First-principles data

| Formula | Space group | Method | Alloy formation energy referenced to the P63/mmc phases of strontium and calcium [meV/atom] |
|---|---|---|---|
| ordered Sr0.75Ca0.25 | P6_3/mmc, hexagonal | r2SCAN | 9.567 |